Calculated properties

According to r2SCAN meta-GGA, orthorhombic IrBaB (space group Cmce, #64) has a density of 9.09 g/cm³, a cohesive energy of 5.44 eV/atom and a states at Fermi level of 0.393 per eV per atom. According to r2SCAN meta-GGA, monoclinic BiSbAs2O8 (space group Pm, #6) has a volume of 14.9 Å³/atom. According to r2SCAN+rVV10, K3F7 (space group C2/m) has a calculated least direct gap of 1.49 eV. At the r2SCAN+rVV10 level, orthorhombic K3RbS3Cl2 (space group Pmn2_1, #31) shows a net magnetic moment of 0.00 μB/atom. According to r2SCAN+rVV10, KAsF6 (space group F-43m) has a static dielectric constant of 3.3. According to r2SCAN meta-GGA, rhombohedral ScBiO3 (space group R3c, #161) has a net magnetic moment of 0.00 μB/atom. At the r2SCAN meta-GGA level, anti-Th3P4-type La4Sb3 shows a density of 6.65 g/cm³, an energy above competing phases of 8 meV/atom, a cohesive energy of 4.67 eV/atom and a states at Fermi level of 1.18 per eV per atom. According to r2SCAN+rVV10, MgAl2As2 (space group R-3m) has a volume of 21.2 Å³/atom. At the r2SCAN+rVV10 level, trigonal PbRb2F6 (space group P-3m1, #164) shows a volume of 16.9 Å³/atom. According to r2SCAN meta-GGA, hexagonal AlCu42Ni8Pa14 (space group P-6, #174) (wavelength: 633, thickness: 10) has a yellowness b* of 0.00, a chroma C* of 1, a share of sunlight that a flat surface absorbs of 43 %, a transmittance of daylight through a film 10 nm thick of 23 %, a width of the hyperbolic range of photon energy of 0.00 eV and a contrast of the reflectance between polarisations at 633 nm of 1 points. At the DFT (PBE) level, cubic Cu2ScLi (space group Fm-3m, #225) (wavelength: 633, thickness: 10) shows a least plasma energy over polarisations of 5.77 eV, a reflectance at 633 nm of 52 %, a plasmonic quality −ε1/ε2 at 633 nm of 0.62, a lightness L* of 74, a redness a* of 1 and a yellowness b* of 0.00. At the r2SCAN meta-GGA level, monoclinic W2K2O7 (space group P2_1/c, #14) (remark: without LO-TO splitting) shows a highest zone-center phonon frequency of 917 cm-1. According to r2SCAN meta-GGA, triclinic NbMg2N3 (space group P-1, #2) has a density of 4.85 g/cm³ and a cohesive energy of 5.26 eV/atom. At the r2SCAN+rVV10 level, tetragonal SnAcBr (space group P4/nmm, #129) shows a density of 7.46 g/cm³, an energy above competing phases of 79 meV/atom, a cohesive energy of 4.37 eV/atom and a states at Fermi level of 0.17 per eV per atom. At the r2SCAN, averaged at 300 K level, orthorhombic CsSbI4 (space group Cmcm, #63) shows a mean hole mass of 0.289 mₑ. At the r2SCAN+rVV10 level, monoclinic RbICl2 (space group P2_1/c, #14) shows a volume of 33.9 Å³/atom.